wurtzite ZnO (space group P63mc), vacancy of O, charge +1, spin 1/2, about C3v symmetry, nucleus: Zn with 3 O at 1.92 Å, 3.41 Å from the atom with the most spin
functional: r2SCAN on HSE06 geometries
remark: this charge is never the stable one; the isotropic part lacks core polarization
isotropic ⁶⁷Zn hyperfine coupling a: 36.0 MHz
axial ⁶⁷Zn hyperfine coupling b (A∥ = a + 2b): 4.64 MHz

Ga1 In1 O4 Zn1 (space group P2/m, monoclinic), Zn_Ga-H_i complex, Ga and Zn ordered in rows, charge +1, spin 1/2, about C1 symmetry, nucleus: Zn with 4 O at 1.93 to 1.99 Å, 2.48 Å from the atom with the most spin
functional: DD-PBE0 on HSE06 geometries
remark: the isotropic part lacks core polarization
isotropic ⁶⁷Zn hyperfine coupling a: -22.2 MHz
axial ⁶⁷Zn hyperfine coupling b (A∥ = a + 2b): 2.73 MHz